Compound	System	Functional	Remark	Result
pristine NiAl (110) facet	surface Ni atom (bonded to 6 Al and 4 Ni, and to 2 C of the adsorbate; 0.1 Å above the adsorbate-free surface's top heavy atom; one of 2 alike) beside intact adsorbed CpH, adsorbate coverage of 1.08 per nm²	r2SCAN ΔSCF on r2SCAN+rVV10 geometries	its lab check passed, but had no case like this	core-level Ni 2p3/2 binding energy (from the Fermi level, calibrated to one measured line) 853.03 eV; core-level Ni 2p3/2 binding-energy shift (relative to the substrate's own line) 0.15 eV; initial-state part of the Ni 2p3/2 shift (relative to the substrate's own line) 0.26 eV; final-state (screening) part of the Ni 2p3/2 shift (relative to the substrate's own line) -0.11 eV
bare Pnma-NiSi(010) (shortest cell edge along b)	surface Ni atom (bonded to 5 Si, and to Ga of the adsorbate; 0.1 Å below the adsorbate-free surface's top heavy atom) beside intact adsorbed GaMe3, adsorbate coverage of 0.89 per nm²	r2SCAN ΔSCF on r2SCAN+rVV10 geometries	its lab check passed, but had no case like this; the thin slab distorts; the surface is metastable, as it has a lower form; its calibration, in a metal, may not carry over; at best metastable, as a reacted form is lower	core-level Ni 2p3/2 binding energy (from the Fermi level, calibrated to one measured line) 853.15 eV